First-principles data

Ni4Zn3In (R-3m) by r2SCAN => bandwidth of hyperbolic dispersion 0.00 eV, absorptive part ε2 of the interband dielectric function averaged from 800 to 2500 nm 17
MnNi5Al4 (P4/mmm) by r2SCAN => imaginary part of the interband dielectric function at 3 eV 11, imaginary part of the interband dielectric function at 5 eV 8.3
Zr2FeSi2 (Immm) by r2SCAN => magnetic moment 0.00 μB per atom
C21H15NO3 (P-1) by r2SCAN+rVV10 => C 2p orbital occupancy per atom 2.7, centroid of the occupied C 2p PDOS (E_VBM = 0) -5.12 eV, H 1s orbital occupancy per atom 0.7, centroid of the occupied H 1s PDOS (E_VBM = 0) -6.02 eV, O 2p orbital occupancy per atom 4.4, centroid of the occupied O 2p PDOS (E_VBM = 0) -4.86 eV
MgTa2Rh3 (P4/mmm) by r2SCAN => CIELAB lightness L* 79, a* value 1, CIELAB b* (+ yellow, − blue) 3, CIELAB chroma C* 3
ThRhSn (P-62m) by r2SCAN => unscreened intraband plasma energy 2.16 eV, smallest eigenvalue of the unscreened plasma frequency tensor 1.64 eV, lowest plasmon energy ħω_pl 14.56 eV, αs (opaque sample) 48 %, daylight transmittance of a 10 nm film 21 %, bandwidth of hyperbolic dispersion 0.00 eV
V2RhPt5 (Amm2) by r2SCAN => DOS at the Fermi level 0.93 per eV per atom
SrPb2OsO6 (P21/c) by r2SCAN => Pb 6s orbital occupancy per atom 1.8, occupied Pb 6s band centre relative to EF -7.01 eV, Pb 6p orbital occupancy per atom 1.0, occupied Pb 6p band centre relative to EF -4.01 eV, Os 5d orbital occupancy per atom 5.1, occupied Os 5d band centre relative to EF -5.15 eV
FePd14Al (P4/mmm) by r2SCAN => site-projected magnetic moment of Fe 3.59 μB
Cu5Ga4 (P-1) by r2SCAN => Cu 3d orbital occupancy per atom 9.7, occupied Cu 3d band centre relative to EF -3.70 eV, Ga 4s orbital occupancy per atom 1.2, occupied Ga 4s band centre relative to EF -7.09 eV, Ga 4p orbital occupancy per atom 2.6, occupied Ga 4p band centre relative to EF -4.53 eV
C12H12Cl2CoN2 (P-1) by r2SCAN+rVV10 => electron effective mass mn* (density of states) 11 m₀, NC (300 K) 9.5e+20 cm^-3, separation between the lowest conduction band and the next one of the same spin 0.27 eV, hole DOS effective mass 19 m₀, effective density of states in the valence band at 300 K 2.1e+21 cm^-3, energy separation to the next valence band of the same spin 0.15 eV
BiGaAsO6 (P-31c) by r2SCAN => λ at the reflectance dip 720 nm, reflectivity at the dip 15 %
NbVNi14 (P4/mmm) by r2SCAN => volume per atom 11.0 Å3/atom
PuVO3 (P21/c) by r2SCAN+U => distance between the nearest vanadium and oxygen atoms 1.96 Å, distance between the nearest plutonium and oxygen atoms 2.35 Å
CeNp3O8 (Cmmm) by HSE06 => calculated Eg^dir 2.00 eV
CrHfVO6 (P42nm) by r2SCAN+U => distance between the nearest vanadium and oxygen atoms 1.83 Å, distance between the nearest chromium and oxygen atoms 1.95 Å, distance between the nearest hafnium and oxygen atoms 2.03 Å
PaPuSe4 (P4/mmm) by r2SCAN+rVV10 => density of states at the Fermi energy including spin-orbit interaction 0.36 per eV per atom
SrAu2In (R-3m) by r2SCAN => imaginary part of the interband dielectric function at 3 eV 6.7, imaginary part of the interband dielectric function at 5 eV 4.1
SrVH2O (I4/mcm) by r2SCAN => electron effective mass mn* (density of states) 5.2 m₀, NC (300 K) 3e+20 cm^-3, separation between the lowest conduction band and the next one of the same spin 0.17 eV, effective mass of holes 7.3 m₀, hole DOS effective mass 30 m₀, effective density of states in the valence band at 300 K 4.2e+21 cm^-3
Pd2AsTe (P21/c) by r2SCAN => DOS at the Fermi level 0.48 per eV per atom
CdZnAsBr (R3m) by r2SCAN+rVV10 => Cd 4d orbital occupancy per atom 10, occupied Cd 4d band centre relative to EF -9.63 eV, Zn 3d orbital occupancy per atom 10, occupied Zn 3d band centre relative to EF -7.07 eV, As 4s orbital occupancy per atom 1.8, occupied As 4s band centre relative to EF -10.89 eV
BaPaBr6 (C2/m) by r2SCAN+rVV10 => centroid of the occupied Br 4p PDOS (E_VBM = 0) -3.37 eV
CsLuTe3O8 (R-3) by r2SCAN => volume per atom 17.2 Å3/atom
La10Ge3Bi3 (P-62m) by r2SCAN => magnetisation μ0M 0.11 T, spin polarisation at the Fermi level 18 %